| Crystal | Symmetry | System | Functional | Mean atomic volume [A^3/atom] |
|---|---|---|---|---|
| HfNbTiN3 | Imm2, no. 44 | - | vdW-DF-C09 | 10.6 |
| Al2AsSb | R3m, no. 160 | +2% biaxial strain in the (11-20) plane | rVV10 | 28.1 |